Al1 O4 Rb1 Si1 (P6_3), -3% uniaxial strain along [11-20]; PBE (remark: doubtful); hole effective mass (harmonic mean over directions) 1.984 m_0
Al1 Nb1 O6 Pb2 (Pmm2); LDA; hole effective mass (harmonic mean over directions) 0.435 m_0
Hg1 Pb1 Se2 (P3m1); LDA; hole effective mass (harmonic mean over directions) 0.474 m_0
O2 Se1 Sr1 Ti1 (Pmm2); LDA; hole effective mass (harmonic mean over directions) 0.308 m_0
Mo2SSe3 (P-3m1), +0.75% biaxial strain in the (0001) plane; LDA; hole effective mass (harmonic mean over directions) 0.792 m_0; energy difference ΔE with respect to the unstrained lattice 1.608 meV/atom; mean in-plane normal stress in the tension-positive convention 1.801 GPa
C3 O8 Ti1 (C2); r²SCAN (remark: doubtful); hole effective mass (harmonic mean over directions) 3.457 m_0
BeTe (F-43m); r²SCAN; hole effective mass (harmonic mean over directions) 0.287 m_0; m.p. 1667 K
trigonal Se (P3221), -2% uniaxial strain along [0001]; PBEsol+D3(BJ); hole effective mass (harmonic mean over directions) 0.223 m_0 [experimental value: unstrained Se (trigonal, P3121): hole mass = 1.4 m_e (density-of-states)]
Ca2 O6 Si1 Ti1 (Fm-3m), +3% biaxial strain in the (001) plane; r2SCAN+D3(BJ) (remark: doubtful); hole effective mass (harmonic mean over directions) 1.101 m_0
bromine(III) fluoride (Cmc2_1), +1% biaxial strain in the (001) plane; PBE+D3; hole effective mass (harmonic mean over directions) 2.128 m_0
Sb2Te3 (Pnma), +3% biaxial strain in the (100) plane; LDA (remark: doubtful); hole effective mass (harmonic mean over directions) 0.299 m_0 [experimental value: unstrained Sb2Te3 (trigonal, R-3m): hole mass = 0.34 m_e (density-of-states)]
monoclinic LiYO2 (P21/c), +1.2% biaxial strain in the (001) plane; PBE (remark: doubtful); hole effective mass (harmonic mean over directions) 1.485 m_0
ordered Sn0.5Si0.5O2 (I4_1md), +2.4% biaxial strain in the (001) plane; r2SCAN+rVV10; hole effective mass (harmonic mean over directions) 1.521 m_0
ordered W0.5Mo0.5S2, sheet, -0.75% uniaxial strain along a shortest lattice vector; GFN1-xTB (tight binding) (remark: doubtful); hole effective mass (harmonic mean over directions) 1.207 m_0
Pt1 S8 Sn2 Zr1 (C2/m); r²SCAN; hole effective mass (harmonic mean over directions) 0.944 m_0
Al1 Bi2 Fe1 O6 (R3), +2.4% biaxial strain in the (11-20) plane, other dimensions held; revTPSS (remark: doubtful); hole effective mass (harmonic mean over directions) 2.484 m_0
hexagonal tungstia (P6/mmm), at 3 GPa; PBEsol (remark: doubtful); hole effective mass (harmonic mean over directions) 1.841 m_0
O6 Sb1 Tl1 Zr2 (Amm2), on the lattice of TlSbTi2O6; PBEsol (remark: doubtful); hole effective mass (harmonic mean over directions) 0.656 m_0
Bi2 In1 O6 Sc1 (R3), +4.5% shear strain between [0001] and [11-20]; LDA; hole effective mass (harmonic mean over directions) 3.296 m_0
rock-salt LiCl (Fm-3m), at 3 GPa; LDA; hole effective mass (harmonic mean over directions) 1.122 m_0
scandium orthoaluminate (R3m); rev-vdW-DF2; hole effective mass (harmonic mean over directions) 0.889 m_0
La1 Mg2 O6 Sb1 (R-3); PBEsol; hole effective mass (harmonic mean over directions) 1.890 m_0
Sc5Ga2N7 (C2/m); LDA; hole effective mass (harmonic mean over directions) 0.417 m_0
lanthanum yttriate (P3m1); SCAN (remark: doubtful); hole effective mass (harmonic mean over directions) 1.206 m_0